Computed values

Formula & Symmetry & System & Functional & Remark & Result \\
\hline
cadmoindite (cadmium indium sulfide) & - & - & PBEsol, with HSE06's band energies & - & acoustic phonons' share of the electrons' resistance, to the nearest 5% 0.00 %; momentum relaxation time of electrons 48 fs; electron mobility from full matrix elements, along the best axis 550 cm²/(V s); size of the Seebeck coefficient with 10¹⁸ electrons per cm³, by that model 210 μV/K; electrons' density-of-states mass on HSE06's bands 0.15 mₑ; weighted electron mobility, the mobility times the density-of-states mass to the power 3/2 31 cm²/(V s) \\
ZnBeSi2N4 & Pc & temperature: 300, grain: 20 & HSE06 & - & lattice thermal conductivity along c at 300 K by the Boltzmann equation in HSE06 33.17 W/(m K) \\
BeP2 & C2/c & - & r²SCAN+rVV10 & - & net moment 0.00 μB/atom \\
Zr4Cu2In5 (10-3) & P2/m & - & r2SCAN & - & surface energy 1.34 J/m2 \\
In4(P2S6)3 & P21/c & temperature: 900, bands: hse06, doping: 19 & Boltzmann transport at a constant relaxation time (r²SCAN's bands fitted to HSE06's, with spin-orbit coupling) & - & Seebeck coefficient with 10¹⁹ electrons per cm³ at 900 K from the bands alone -368 μV/K; conductivity mass with 10¹⁹ electrons per cm³ at 900 K 0.82 mₑ; complexity factor with 10¹⁹ electrons per cm³ at 900 K 0.6; peak power factor with electrons at 900 K for 10 fs 10.7 μW/(cm K²); peak power factor with electrons at 900 K for 10 fs along the best axis 19.5 μW/(cm K²); ratio of the best axis's peak power factor with electrons at 900 K to the worst axis's at that doping 4.5 \\
Cu2ZnIn2S5 & C222 & - & HSE06+D3 & - & volume 20.4 Å³/atom \\
TlSrCl3 & Cmcm & - & rev-vdW-DF2 & - & net moment 0.00 μB/atom \\
KGdCuO3 & Immm & - & r²SCAN+U & with a line 89% as strong at 286 cm⁻¹ & strongest infrared line 369 cm⁻¹ \\
Ga2Al4O9 & P-3c1 & - & r²SCANh & - & electronic permittivity 3.26; lowest optical vibration at Γ 120 cm⁻¹; highest vibration at Γ, with the longitudinal shift 858 cm⁻¹ \\
Zn(N3)2 & C2 & - & r²SCAN with independent particles and HSE06's gap, at long wavelengths & - & long-wave birefringence by independent particles 0.641; long-wave refractive index by independent particles 1.86 \\
Li2TeCl6 & P-31m & - & G₀W₀@r²SCAN & - & electrons' onset of fast impact ionisation by G0W0 5.54 eV; calculated band gap by G0W0, as the ionisation rates use it 4.51 eV; holes' onset of fast impact ionisation by G0W0 10.6 eV; lifetime of electrons 15 eV above the conduction bottom by G0W0 0.96 fs \\
LiCoMnO4 & P4122 & - & r2SCAN & - & shear modulus 81 GPa; Young's modulus 208 GPa \\
CuTiPS5 & P-1 & - & r2SCAN & - & energy of formation -0.79 eV/atom \\
B3 calcium sulfide & - & - & r2SCAN & - & depth of absorption at 30.4 nm by TDDFT 32.6 nm; depth of absorption at 58.4 nm by TDDFT 37.9 nm; reflectance at 30.4 nm by TDDFT 1.04 %; reflectance at 58.4 nm by TDDFT 1 % \\
CdZn2Te3 & Imm2 & - & HSE06 & - & calculated band gap 1.97 eV \\
Ba6Rh2Ag & C2/m & - & r2SCAN & - & volume 45.6 Å³/atom \\
ZnTiV(PO4)3 & R3c & - & r²SCAN+U & - & bulk modulus 146 GPa \\
α-zinc pyrovanadate (11-1) & C2/c & - & r2SCAN & - & ionization energy 7.59 eV \\
Y4SbTe3 & Pm-3m & - & r2SCAN & - & net moment 0.00 μB/atom \\
Sc3S2 & R-3m & - & r²SCAN+rVV10 & - & width of the hyperbolic range of photon energy 0.00 eV; chroma C* 19; lightness L* 76; redness a* 3; yellowness b* 19; least plasma energy over polarisations 2.61 eV \\
Cu2ZnGeTeSe3 & Cm & - & HSE06 & - & calculated band gap 0.63 eV \\
ZnInGaO4 & R3m & temperature: 300 & HSE06 & - & lattice thermal conductivity in its best direction at 300 K by the Boltzmann equation in HSE06 25.33 W/(m K); mean lattice thermal conductivity with one isotope of each element at 300 K by the Boltzmann equation in HSE06 23.20 W/(m K); share of the heat-carrying phonons' scattering that is by four-phonon collisions at 300 K by the Boltzmann equation in HSE06 5.0 %; free path beyond which half of the heat is carried at 300 K by the Boltzmann equation in HSE06 132.5 nm; lattice thermal conductivity along a at 300 K by the Boltzmann equation in HSE06 25.33 W/(m K); lattice thermal conductivity along b at 300 K by the Boltzmann equation in HSE06 25.33 W/(m K) \\
Co5Cu & Amm2 & - & r2SCAN & - & net moment 1.49 μB/atom \\
CuAsTe & Pnma & - & r²SCAN, from the Fermi surface & - & mean plasma frequency 1.77 eV \\